DFT results

r²SCAN+rVV10 with HSE06 band edges gives Ni replacing Sb in tellurantimony (antimony tritelluride) (remark: a charge may not be stable; a further charge may be stable; this method missed its lab check) a lowest stable charge of -3 e.
DD-RSH-CAM predicts that Pb on Ga's site in Ga7AlAs8 (F-43m) (an ordered alloy, on the 4a site with 4 As neighbours at a mean 2.46 Å) (remark: a charge may not be stable; this method missed its lab check) has a lowest stable charge of -1 e.